formula; symmetry; theory; remark; result
Al₁₁PtCa; C2/m; r2SCAN; -; "R at λ = 450 nm 77 %; R at λ = 550 nm 77 %; R at λ = 633 nm 78 %; R at λ = 650 nm 78 %"
GaCoMg₂Sr; P4/mmm; r2SCAN; -; calculated bandgap 0.00 eV
InPt₂La₄; Pbam; r2SCAN; -; "occupation n_5s per In atom 1.2; mean energy of the filled indium 5s states measured from the Fermi level -5.39 eV; occupation n_5p per In atom 2.1; mean energy of the filled indium 5p states measured from the Fermi level -1.69 eV"
SnLa₆As₄; Cmcm; r2SCAN+rVV10; -; "Bader partial charge averaged over La sites 1.49 e; Bader partial charge averaged over Sn sites -1.92 e; Bader partial charge averaged over As sites -1.75 e"
PtIrBa₂Ge; P4/nmm; r2SCAN; -; "PDOS(E_F) of barium 5d orbitals per eV per atom of Ba 0.39; PDOS(E_F) of iridium 5d orbitals per eV per atom of Ir 0.19; PDOS(E_F) of platinum 5d orbitals per eV per atom of Pt 0.040; PDOS(E_F) of germanium 4s orbitals per eV per atom of Ge 0.010; PDOS(E_F) of germanium 4p orbitals per eV per atom of Ge 0.16"
SnYSe; P4/nmm; r2SCAN+rVV10; -; volume per atom 25.1 Å³/atom
ε-Lu₂S₃; -; r2SCAN; -; "magnitude of the S quadrupole coupling constant 4.27 MHz; highest-frequency S NQR line 2.15 MHz"
Ag₂Pd₃As₂; C2/m; r2SCAN; -; "Bader partial charge averaged over Pd sites -0.12 e; Bader partial charge averaged over Ag sites 0.16 e; Bader partial charge averaged over As sites 0.02 e"
C8H12NNaO10; P-1; HSE06; -; calculated bandgap 3.75 eV
Pt₂LaSrGe₄; Amm2; r2SCAN; metallic, and in good metals electrons carry most of the heat; "bulk-to-shear modulus ratio 2.38; longitudinal wave velocity 4.06 km s⁻¹; transverse sound velocity 2.11 km s⁻¹; average sound velocity 2.36 km s⁻¹; characteristic Debye temperature Θ 253 K; minimum lattice contribution to the thermal conductivity 0.60 W m⁻¹ K⁻¹"
SnGa₃Pd; P2₁/m; r2SCAN; -; "mean Bader atomic volume of palladium 19.1 Å^3; mean Bader atomic volume of gallium 16.7 Å^3; mean Bader atomic volume of tin 23.8 Å^3"
Cs3Mg2Cl7; I4/mmm; r2SCAN+rVV10; -; "∂E_g/∂p 163 meV/GPa; calculated V(dE_g/dV) -4.68 eV; calculated hydrostatic deformation potential of the lowest direct gap (dE/d ln V) -4.52 eV; bulk modulus B 28.7 GPa"